DFT results

stibnite Sb2S3 (space group Pnma); vdW-DF2 (remark: without LO-TO splitting); top optical phonon: 304 cm⁻¹